DFT results

atomic H coadsorbed with 8.9 preadsorbed CO per nm² on Ru(10-15), A = 1.35 nm² by rev-vdW-DF2 (remark: the search may have missed a lower arrangement of the layer) → net Bader charge on the adsorbate -0.21 e, work function change on adsorption 0.01 eV, highest harmonic wavenumber of the adsorbate 1164 cm-1
Al-terminated θ-CuAl2(001) precovered with 15.7 Al per nm², with CuI adsorbed, A = 1.46 nm² by rev-vdW-DF2 (remark: the surface itself rearranges; it may split as it lands) → net Bader charge on the adsorbate -1.92 e, work function change on adsorption 0.16 eV, highest harmonic wavenumber of the adsorbate 169 cm-1
HCO adsorbed on Rh(100) by rev-vdW-DF2 → net Bader charge on the adsorbate -0.51 e, work function change on adsorption (one adsorbate per 1.16 nm²) -0.11 eV, highest harmonic wavenumber of the adsorbate 2886 cm-1